Simulation summary

Compound & System & Method & Remark & Result \\
\hline
indium gallium oxide (amorphous, 3 In per 1 Ga) & 54 In atoms, defect-free, melt-quenched sample 8 & r2SCAN & not checked against measurements; a learned potential made the glass & mean In 1s core-level binding-energy shift in the initial-state approximation for the 18 sites bonded to 5 O, with respect to the mean of all In sites 0.08 eV; mean In 1s core-level binding-energy shift in the initial-state approximation for the 33 sites bonded to 6 O, with respect to the mean of all In sites -0.06 eV \\
In-Ga-Zn oxide (amorphous, 10:1:1 metal atomic ratio) & 60 In atoms, defect-free, melt-quenched sample 7 & r2SCAN & not checked against measurements; a learned potential made the glass & mean In 1s core-level binding-energy shift in the initial-state approximation for the 31 sites bonded to 5 O, with respect to the mean of all In sites 0.09 eV; mean In 1s core-level binding-energy shift in the initial-state approximation for the 29 sites bonded to 6 O, with respect to the mean of all In sites -0.09 eV \\